Simulation summary

[LAK] CaRh2Ge2 (P4/nmm, No. 129): electronic DOS in a window of about ±0.4 eV centered on the Fermi energy = 0.438 states/eV per atom
[DFT-PBEsol] Mo6IrCu (Pm-3, No. 200), Li-for-Cu substitution, 1 in 4: substitution energy E_sub = 0.61 eV
[DFT-r2SCAN] CoPd2Ni9 (P4/mmm, No. 123), neutral Ni monovacancy (site 2 of 4), 48-atom cell, from the pure elements: formation energy = 1.19 eV
[r²SCAN+SOC] (100)-oriented SrMgZnGe2 surface (I-4m2, No. 119), 6.6 Å film: E_vac − E_F = 3.84 eV
[vdW-DF2] rutile MoO2 (P42/mnm), (101) surface, 10.4 Å film (remark: doubtful: it includes the strain energy of another functional's geometry): surface energy γ = 1.46 J m⁻²
[DFT-PBEsol] Hf2CoNiSi2 (R3m, No. 160), Sb-for-Si substitution (next to 3 Co and 1 Ni), 1 in 8: electronic DOS in a window of about ±0.4 eV centered on the Fermi energy = 0.971 states/eV per atom, total spin moment m_s of the cell = 0.003 μ_B, maximum atom-resolved spin moment = 0.000 μ_B
[DFT-r2SCAN] (010)-oriented Hg2Zn2STe3 surface (Cm, No. 8), 10.8 Å film: surface energy γ = 0.17 J m⁻²
[DFT-PBEsol] Ta2PdAl3 (P63/mmc), neutral Al vacancy, 36-atom cell: electronic DOS in a window of about ±0.4 eV centered on the Fermi energy = 0.537 states/eV per atom
[HSEsol] YNi2Ge (P63/mmc, No. 194): theoretical E_g = 0.00 eV
[DFT-PBEsol] FeCo2Al4 (I4/mmm, No. 139), neutral Co-on-Al antisite, 28-atom cell: average outward movement of the atoms coordinating the defect site = -0.024 Å, displacement d_max of the most displaced host atom = 0.075 Å
[SevenNet-l3i5 (machine-learned potential)] IrCo2 (P-6m2) (remark: not the ground state): bulk modulus K = 229 GPa
[DFT (LDA)] WPd3Cu2 (P4/mmm, No. 123), Cr-for-W substitution, 1 in 4 (remark: doubtful): total spin moment m_s of the cell = 1.296 μ_B
[vdW-DF] (010)-oriented Ta2NbAsP2 surface (Amm2, No. 38), 14.9 Å film (remark: doubtful: it includes the strain energy of another functional's geometry): surface energy γ = 2.44 J m⁻²
[PET-OMat-S (machine-learned potential)] Ti3Fe8Al (P3m1), Ta substituting for Ti (next to 1 Al, 12 Fe and 3 Ti), 1 in 9: substitution energy E_sub = 0.22 eV
[DFT-HSE06] cubic BaNbO3: electronic DOS in a window of about ±0.4 eV centered on the Fermi energy = 0.212 states/eV per atom
[DFT-r2SCAN] CaMg6Zn6 (P6/mmm), neutral Ca-on-Zn antisite, 39-atom cell: electronic DOS in a window of about ±0.4 eV centered on the Fermi energy = 0.319 states/eV per atom